DFT results

compound & symmetry & theory & remark & heat of formation [eV atom⁻¹] \\
\hline
tetragonal Li2MgSnSe4 & I-4 & DFT (LDA) & - & -0.9 \\
monoclinic Cu2ZnIn2Se2S3 & Cm & SevenNet-0 (machine-learned potential) & - & -0.5 \\
orthorhombic Mg2HgSTe2 & Imm2 & revTPSS & doubtful: it includes the strain energy of another functional's geometry & -0.7 \\
LaYCu2O4 & P-3m1 & r2SCAN+D3(BJ) & - & -2.5 \\
tetragonal Sr2IrH5 & I4mm & SCAN & doubtful: it includes the strain energy of another functional's geometry & -0.7 \\
tetragonal SrAu5Zn & I-4m2 & DFT (LDA) & - & -0.4 \\
trigonal MgYAu2Hg2 & P-3m1 & AM05 & - & -0.5 \\
TlGaO2Cl2 & C2/c & rVV10 & - & -1.2 \\
tetragonal Zr2MoPd & P4/mmm & DFT (LDA) & - & -0.4 \\
hexagonal Li5Ni & P-62m & DFT (LDA) & - & 0.1 \\
rhombohedral Ba2AuAs & R-3m & DFT-PBEsol & - & -0.9 \\
CsKHgO2 & I4mm & DFT-PBEsol & - & -1.1 \\
tetragonal SrAg2O2 & I41/amd & DFT-PBEsol & - & -1.2 \\
tetragonal cadmium thioindate (CdIn2S4) & I4/m & DFT-r2SCAN & - & -0.7 \\
KBiSTe & R3m & vdW-DF3-opt2 & - & -0.8 \\
tetragonal Mg4PdGa & I422 & DFT-HSE06 & - & -0.4 \\
rhombohedral ordered BaS0.25Se0.75 & R-3m & DFT (LDA) & - & -2.1 \\
HfTa2N & P4/nmm & DFT-r2SCAN & - & -0.9 \\
tetragonal KGaSnS4 & I-4 & PET-MAD-S 1.6 (machine-learned potential) & - & -0.9 \\
orthorhombic SrAg2GaGe & Imm2 & optB86b-vdW & doubtful: it includes the strain energy of another functional's geometry & -0.3 \\
monoclinic AgHg2GaSe2S2 & Cm & DFT-PBEsol & - & -0.3 \\
InScMo2O8 & P-3m1 & DFT (LDA) & doubtful: it includes the strain energy of another functional's geometry & -2.5 \\
orthorhombic HfPtSi & Pnma & DFT-r2SCAN & - & -1.2 \\
trigonal Al3As2Sb & P3m1 & PET-MAD-S 1.6 (machine-learned potential) & - & -0.5 \\
orthorhombic Rb2PdF3Cl & Amm2 & DFT-PBEsol & - & -2.0 \\
monoclinic In6SbPTe4 & C2/m & DFT-PBEsol & - & -0.2 \\
orthorhombic Au6LiAg & Cmmm & MS-B86bl & doubtful: it includes the strain energy of another functional's geometry & -0.2 \\
V6AlGe & Amm2 & PET-OMat-S (machine-learned potential) & - & -0.2 \\
HgCd3Te4 & I-42m & AM05 & doubtful: it includes the strain energy of another functional's geometry & -0.4 \\
tetragonal KZn2AlS4 & I-42m & TM & doubtful: it includes the strain energy of another functional's geometry & -0.9 \\
Lu2SiO5 & I41/amd & DFT-r2SCAN & - & -3.5 \\
cubic Al2LaCu & F-43m & vdW-DF2 & doubtful: it includes the strain energy of another functional's geometry & -0.2 \\